Calculated properties

With r2SCAN on HSE06 geometries, we obtain for Ba on Hf's site next to S on O's site in monoclinic HfO2 [P21/c] (charge +1, spin 1/2, on the O site with 3 Hf at a mean 2.08 Å, about C1 symmetry, nucleus: O with 1 S at 2.02 Å and 3 Hf at 2.14 to 2.22 Å, 2.02 Å from the atom with the most spin) (remark: this charge is never the stable one) a ¹⁷O quadrupole coupling constant of -4.06 MHz and a ∫(ρ↑ − ρ↓) dV over the atom's Voronoi cell of 0.176 electrons. Calculations on a free-standing [100] nanowire (d = 2.05 nm) of tantalum phosphide [I4₁md] (70 atoms per repeat, as Ta35P35) with PBEsol on rescaled r2SCAN geometries (remark: partly reconstructed from the ideal cut) yield a largest atomic moment, m_max of 0.30 μ_B, a min. on-site moment μ_min (negative if antiparallel to μ_max) of -0.22 μ_B and a sum of local magnetic moments per 70-atom cell of 0.07 μ_B. With rev-vdW-DF2, we obtain for an adatom of F on free-standing monolayer SnSe (puckered) a most stable charge state for EF at midgap of -1 e. Calculations on an ordered monolayer of the thiol C8H18S (R-SH → RS* + H*, R = octyl, H* on a surface anion) on bare tetragonal SrTiO3(001), TiO2-ended (4.95 molecules per nm², 3 per cell) with rev-vdW-DF2 (remark: not checked against measurements; protons moved, so the layer isn't quite the equation's product) yield a ΔE_rxn per molecule (vs uncoated surface + gas, negative if favourable) of -1.63 eV and an areal reaction energy ΔE/A (uncoated surface and gas as reference, ΔE < 0 favorable) of -8.1 eV/nm². Calculations on the reaction of SnCl₂ with SiHCl₃ to form Sn(SiCl₃)Cl and HCl in the gas phase with ωB97X-D3(BJ) yield a r(Sn–Cl) of the reacting bond in the first reactant of 2.35 Å, a Mayer bond order (MBO) of the reactive Sn–Cl bond in the first reactant of 1.01, a Sn partial charge in the first reactant (Hirshfeld scheme) of 0.49 e, a H–Si interatomic distance for the bond undergoing reaction in the second reactant of 1.47 Å and a Mayer bond order in reactant 2 of the H–Si bond involved in the reaction of 0.94. Calculations on an O atom (bonded to 3 In and 1 Zn at 2.07 to 2.20 Å) in amorphous ternary oxide containing indium and zinc in a mole ratio of 2 to 1 (defect-free, quenched sample 8) with LAK on r2SCAN geometries (remark: such values missed their lab check; a learned potential made the glass) yield a ¹⁷O QCC (C_Q) of 3.06 MHz. With DFT-r2SCAN, we obtain for a Zn atom (bonded to 5 O; to 6 O without the defect; 3.72 Å from the defect) at interstitial H (charge -1; as a hydroxyl; nearest metals Ga at 2.5 Å, Zn at 2.5 Å, Zn at 2.5 Å, Zn at 2.6 Å and Ga at 2.7 Å) in amorphous Ga-Zn oxide (Ga:Zn = 2:1) (remark: such values missed their lab check; a learned potential made the glass; metals trap two of the electrons; includes a lasting rearrangement of the glass) a ⁶⁷Zn quadrupolar coupling constant C_Q of 23.3 MHz and a quadrupole asymmetry parameter η of 0.58. With HSE06 (partly with r2SCAN force constants) + T-matrix and Boltzmann transport, we obtain for interstitial F in alpha-Ga2O3 [R-3c] (charge -1, no free-carrier scattering, 1e20 defects/cm³, averaged over directions) (remark: the same calculation in r2SCAN missed its lab check on dopants that give free carriers; the defect's scattering is probably a little low) a lattice thermal conductivity κL at 300 K with the defect modeled as a massless force-constant perturbation of 13.8 W/(m·K). With RPBE//rev-vdW-DF2, we obtain for the reaction Co(acac)2* → Co(CH3C(O)CHC(CH2)O)(acac)* + H* on Co/Si-terminated CoSi(100) precovered with 5.1 CH3 per nm² (1.56 nm² cell, acac: acetylacetonate) (remark: it binds differently on the clean surface) a TS energy shift, covered minus clean surface, gas-referenced of 2.73 eV. Calculations on XeF₂ on 1 ML Cl-capped Si(111) (one Cl atop each top Si) (coverage 0.87 per nm², intact) with r2SCAN+rVV10 (remark: at best metastable, as a reacted form is lower in r2SCAN+rVV10) yield a minimum nonbonded Xe(ads)···Cl(surf) distance of 3.73 Å and a largest Xe-F bond length change, adsorbed minus free molecule of 0.003 Å. With PBEsol on HSE06 geometries, we obtain for an N vacancy (charge +1; 1.6 Å into the amorphous Si3N4 from the interface; nearest its centre are Si at 1.4 Å, Si at 1.5 Å and N at 2.4 Å) in a stack of Si(001)–Si₃N₄ interface (remark: atoms' shifts narrowly missed their lab check; one small model of the interface) a defect-induced initial-state Si 2p core-level shift for one atom 3.5 Å from the defect center of 0.24 eV and a defect-induced initial-state Si 2p core-level shift for one atom 3.7 Å from the defect center of 0.10 eV. With DFT-HSE06, we obtain for the C-Cl pair (C_{Si}–Cl_{C}) in 4H-silicon carbide [P6₃mc] (on the hexagonal site of C and the quasi-cubic site of Si, net spin 0 μB at charge +1 and 1 μB at charge 0) (remark: depends on the cell's size; such values missed their lab check) a ΔE_rel at q = +1, initial geometry q = 0 of 0.71 eV, a mean number of phonons emitted (Huang–Rhys factor) on relaxing in charge state +1 from the charge 0 geometry of 13, a ħω_eff, charge state q = +1, along the +1/0 configuration coordinate of 51 meV, a ΔE_rel at q = 0, initial geometry q = +1 of 0.50 eV, a mean number of phonons emitted (Huang–Rhys factor) on relaxing in charge state 0 from the charge +1 geometry of 9.7 and a ħω_eff, charge state q = 0, along the +1/0 configuration coordinate of 46 meV. With PBE0-D3(BJ)/SMD//B3LYP-D4 with 12 explicit outer waters, we obtain for the aqueous equilibrium [HfCl3(H2O)4]⁺ + Cl⁻ ⇌ [HfCl4(H2O)2] + 2 H2O (remark: the same calculation in ωB97M-V/SMD missed its lab check; the method's mean absolute error on like measurements is 3.3 log units) a decadic logarithm of the complexation constant at 25 °C of -0.4. Calculations on the reaction H* + H* → H2(g) (recombinative desorption) at two bonded surface atoms (Ga-H and Bi-H) on otherwise bare GaAs(110) (1.35 nm² cell) with r2SCAN+rVV10 (remark: not checked against measurements) yield a reaction energy to the separated products of -0.46 eV, a reaction energy to the adsorbed products, before desorption of -0.54 eV and a desorption energy of the volatile product of 0.07 eV. Calculations on the gas-phase abstraction SiCl(CH3)3 + NH2 → SiCl(CH2)(CH3)2 + NH3 with ωB97X-D3(BJ) yield a distance between the newly bonded N and H atoms in the second product of 1.01 Å, a Mayer bond order (MBO) of the newly formed N–H bond in the second product of 1.00 and a q(N) (Hirshfeld, second product) of -0.33 e. With DFT-PBEsol, we obtain for Se at the Σ5 symmetric tilt grain boundary with [001] tilt axis and (210) GB plane in bcc Mo (one solute atom per 0.89 nm²) (remark: the same calculation in r2SCAN missed its lab check) an E_seg at the most favorable segregation site, relative to a substitutional site in bulk Mo (negative if bound) of -1.60 eV.